Computed values

Crystal, Symmetry, System, Functional, Result, experimental value
tetragonal CeOs2Si2, "I4/mmm, #139", -, SevenNet-0 (machine-learned potential), ΔE_f -0.7 eV/atom, -
tetragonal GdSnO, "P4/nmm, #129", "neutral V_O center, 24-atom cell, from the pure elements", DFT-PBEsol, formation energy E_f 5.8 eV, -
(110) orthorhombic Ag2In3Bi surface, "Fmm2, #42", 7.4 Å film, DFT-PBEsol, workfunction 4.0 eV, -
monoclinic Ba4Ge2O, "P21/m, #11", -, DFT (r2SCAN), ΔE_f -1.2 eV/atom, -
trigonal Cd3Zn3Se2Te4, "P3m1, #156", "Ga_Cd center (site 1 of 3), 1 in 12", hybrid DFT (HSE06), computed energy gap between occupied and unoccupied states 0.000 eV, -
(111) bcc sodium surface, -, 9.6 Å film, hybrid DFT (HSE06), computed E_g 0.0 eV, "bulk Na (bcc, Im-3m): band gap = 0 eV (a metal, no gap)"
(110) orthorhombic K2LiInAs2 surface, "Cmce, #64", 4.9 Å film, DFT-PBEsol, conduction band minimum below the vacuum level 2.7 eV, -
(100) tetragonal FrCdP surface, "P4/nmm, #129", 6.7 Å film, hybrid DFT (HSE06), specific surface energy 0.4 J m-2, -
Sr4PSbI2, P2/m, -, DFT-PBEsol, θ_D from the mean sound velocity 195.4 K, -
orthorhombic AuAl, "Cmcm, #63", "In_Al center, 1 in 12", PET-OMAD-S (machine-learned potential), energy of substitution 0.6 eV, -
tetragonal Ga2GeTe, "I-42d, #122", -, PET-OMat-S+D3(BJ) (machine-learned potential), G_Hill 27.41 GPa; Hill-averaged Young's modulus 69.37 GPa; c11 73.52 GPa; c12 38.06 GPa; c13 36.41 GPa; c33 74.40 GPa, -
trigonal TiNbCAs, "P-3m1, #164", "N_C center (next to 6 Nb), 1 in 8", DFT (r2SCAN), density of states within about 0.4 eV of the Fermi energy 0.290 states/eV per atom, -
(010) orthorhombic ZnGaNO surface, "Pmc21, #26", 5.6 Å film, hybrid DFT (HSE06), ionization potential (IP) 6.5 eV, -
rhombohedral Ru3Te8, "R-3, #148", "neutral V_Te center (4-fold site), 33-atom cell, Ru-rich", DFT (r2SCAN), formation energy E_f 3.1 eV, -
Zr3CoPtNiAl3, P3, "neutral Zr-on-Al antisite, 27-atom cell", DFT (r2SCAN), average outward breathing displacement of the defect's nearest neighbours 0.069 angstrom; maximum host-atom displacement 0.232 angstrom, -
(110) tetragonal MgNbPt2 surface, "P4/mmm, #123", 4.0 Å film, DFT (r2SCAN), workfunction 4.3 eV, -
La2Ag3Zn4In, P-4m2, "neutral La-on-Zn antisite (site 1 of 3), 30-atom cell, from the pure elements", DFT-PBEsol, formation energy E_f 0.9 eV, -
(010) orthorhombic Tl3ClBr2 surface, "Immm, #71", 13.0 Å film, hybrid DFT (HSE06), conduction band minimum below the vacuum level 2.4 eV, -
monoclinic Pd4Au3In2, "C2/m, #12", -, DFT (r2SCAN), ΔE_f -0.4 eV/atom, -
tetragonal BaSrLa2Al4O12, "I4/mmm, #139", -, DFT-PBEsol, ΔE_f -3.1 eV/atom, -
triclinic Cs2SbSnH, "P-1, #2", "neutral Sb_i center, 30-atom cell, from the pure elements", DFT (r2SCAN), formation energy E_f 0.8 eV, -
B4CO4, I-4, -, DFT-PBEsol, softest optical mode frequency at q = 0 (negative if unstable) 475.1 1/cm, -
CsNaTe, P4/nmm, "(100) surface, 5.2 Å film", DFT (r2SCAN), conduction band minimum below the vacuum level 0.9 eV, -
monoclinic Mg2Au3Ag3Hg, "Cm, #8", -, MACE-MPA-0 (machine-learned potential), volume per atom 18 Å^3/atom, -